Calculations on tetragonal MgNiO2 (space group I41/amd, No. 141) (at 300 K) with r2SCAN+U yield a 100 × F_cubic/F_harmonic at classical thermal displacements of 15, a % of heat-carrying phonon scattering from 4ph processes of 6 and a wave-like tunneling share of κL in percent of 1.
Calculations on trigonal AgAuF6 (space group P312, No. 149) (at 300 K) with DFT-r2SCAN yield a 100 × F_cubic/F_harmonic at classical thermal displacements of 20, a % of heat-carrying phonon scattering from 4ph processes of 30 and a wave-like tunneling share of κL in percent of 21.
Calculations on La4N2Se3 (space group C2/c) (at 600 K) with r2SCAN+rVV10 yield a 100 × F_cubic/F_harmonic at classical thermal displacements of 21, a % of heat-carrying phonon scattering from 4ph processes of 13 and a wave-like tunneling share of κL in percent of 21.
With r2SCAN+rVV10, we obtain for AgCdAlTe3 (space group Cm) (at 300 K) a 100 × F_cubic/F_harmonic at classical thermal displacements of 23, a % of heat-carrying phonon scattering from 4ph processes of 31 and a wave-like tunneling share of κL in percent of 4.
With r2SCAN+U, we obtain for rhombohedral Ba4LaMn3O12 (space group R-3m, No. 166) (at 300 K) a 100 × F_cubic/F_harmonic at classical thermal displacements of 17, a % of heat-carrying phonon scattering from 4ph processes of 19 and a wave-like tunneling share of κL in percent of 28.
Calculations on La2Cl5 (space group P21/m) (at 600 K) with r2SCAN+rVV10 yield a 100 × F_cubic/F_harmonic at classical thermal displacements of 28, a % of heat-carrying phonon scattering from 4ph processes of 12 and a wave-like tunneling share of κL in percent of 15.
With DFT-r2SCAN, we obtain for zircon-type YbVO4 (at 600 K) a 100 × F_cubic/F_harmonic at classical thermal displacements of 19, a % of heat-carrying phonon scattering from 4ph processes of 20 and a wave-like tunneling share of κL in percent of 20.
Calculations on rhombohedral MoTeSe (space group R3m, No. 160) (at 600 K) with r2SCAN+rVV10 yield a 100 × F_cubic/F_harmonic at classical thermal displacements of 18, a % of heat-carrying phonon scattering from 4ph processes of 5 and a wave-like tunneling share of κL in percent of 0.00.
With DFT-r2SCAN, we obtain for monoclinic KNa3WO5 (space group C2/m, No. 12) (at 300 K) a 100 × F_cubic/F_harmonic at classical thermal displacements of 19, a % of heat-carrying phonon scattering from 4ph processes of 17 and a wave-like tunneling share of κL in percent of 16.
With DFT-r2SCAN, we obtain for cubic SnN2 (space group Pa-3, No. 205) (at 600 K) a 100 × F_cubic/F_harmonic at classical thermal displacements of 17, a % of heat-carrying phonon scattering from 4ph processes of 5 and a wave-like tunneling share of κL in percent of 1.
With DFT-r2SCAN, we obtain for orthorhombic Rb2PbO3 (space group Cmc21, No. 36) (at 300 K) a 100 × F_cubic/F_harmonic at classical thermal displacements of 21, a % of heat-carrying phonon scattering from 4ph processes of 16 and a wave-like tunneling share of κL in percent of 20.
With DFT-r2SCAN, we obtain for cubic MgTiIrAl (space group F-43m, No. 216) (at 600 K) a 100 × F_cubic/F_harmonic at classical thermal displacements of 16, a % of heat-carrying phonon scattering from 4ph processes of 6 and a wave-like tunneling share of κL in percent of 5.
With r2SCAN+rVV10, we obtain for tetragonal Cs2Ag2TiS4 (space group P42/mcm, No. 132) (at 300 K) a 100 × F_cubic/F_harmonic at classical thermal displacements of 21, a % of heat-carrying phonon scattering from 4ph processes of 15 and a wave-like tunneling share of κL in percent of 10.
Calculations on BaSrMn2O5 (space group P4/mmm) (at 600 K) with r2SCAN+U yield a 100 × F_cubic/F_harmonic at classical thermal displacements of 23, a % of heat-carrying phonon scattering from 4ph processes of 10 and a wave-like tunneling share of κL in percent of 9.
Calculations on orthorhombic CsK2AuO2 (space group Pnma, No. 62) (at 300 K) with DFT-r2SCAN yield a 100 × F_cubic/F_harmonic at classical thermal displacements of 27, a % of heat-carrying phonon scattering from 4ph processes of 12 and a wave-like tunneling share of κL in percent of 25.
Calculations on Ba2CaTe3 (space group P-3m1) (at 300 K) with r2SCAN+rVV10 yield a 100 × F_cubic/F_harmonic at classical thermal displacements of 20, a % of heat-carrying phonon scattering from 4ph processes of 11 and a wave-like tunneling share of κL in percent of 3.
With DFT-r2SCAN, we obtain for hexagonal CdO (space group P63/mmc, No. 194) (at 300 K) a 100 × F_cubic/F_harmonic at classical thermal displacements of 23, a % of heat-carrying phonon scattering from 4ph processes of 12 and a wave-like tunneling share of κL in percent of 1.
With DFT-r2SCAN, we obtain for orthorhombic ZnSeO3 (space group Pbca, No. 61) (at 300 K) a 100 × F_cubic/F_harmonic at classical thermal displacements of 15, a % of heat-carrying phonon scattering from 4ph processes of 11 and a wave-like tunneling share of κL in percent of 16.
With DFT-r2SCAN, we obtain for trigonal Na2PtTeO6 (space group P-31c, No. 163) (at 300 K) a 100 × F_cubic/F_harmonic at classical thermal displacements of 14, a % of heat-carrying phonon scattering from 4ph processes of 9 and a wave-like tunneling share of κL in percent of 3.
Calculations on tetragonal CuIn5Se4S4 (space group P-42m, No. 111) (at 600 K) with r2SCAN+rVV10 yield a 100 × F_cubic/F_harmonic at classical thermal displacements of 29, a % of heat-carrying phonon scattering from 4ph processes of 29 and a wave-like tunneling share of κL in percent of 10.
Calculations on monoclinic Tb4N2Se3 (space group C2/m, No. 12) (at 300 K) with DFT-r2SCAN yield a 100 × F_cubic/F_harmonic at classical thermal displacements of 15, a % of heat-carrying phonon scattering from 4ph processes of 12 and a wave-like tunneling share of κL in percent of 2.
Calculations on Cr2S2IBr (space group Pmm2) (at 600 K) with r2SCAN+rVV10 yield a 100 × F_cubic/F_harmonic at classical thermal displacements of 23, a % of heat-carrying phonon scattering from 4ph processes of 18 and a wave-like tunneling share of κL in percent of 3.
Calculations on monoclinic AlNbO4 (space group P2/c, No. 13) (at 300 K) with DFT-r2SCAN yield a 100 × F_cubic/F_harmonic at classical thermal displacements of 12, a % of heat-carrying phonon scattering from 4ph processes of 3 and a wave-like tunneling share of κL in percent of 5.
With DFT-r2SCAN, we obtain for hexagonal La3WO6Cl3 (space group P63/m, No. 176) (at 300 K) a 100 × F_cubic/F_harmonic at classical thermal displacements of 14, a % of heat-carrying phonon scattering from 4ph processes of 4 and a wave-like tunneling share of κL in percent of 9.